Calculated properties

With DD-PBE0, we obtain for N_O in low-density a-InGaZnO4 (4.75 g/cm³) (nearest neighbors of the original O atom: Ga (1.88 Å), Zn (2.01 Å), In (2.26 Å), In (2.45 Å)) (remark: a learned potential made the glass; not checked against measurements, and a related check on crystals missed; one site in one model) an energy change on filling the oxygen vacancy from ½N2 (charge 0 before and -1 after, Fermi level at the conduction band edge, negative if favourable) of -1.27 eV and an energy change on filling the oxygen vacancy from ½N2 (charge +2 before and -1 after, Fermi level at the conduction band edge, negative if favourable) of -2.67 eV.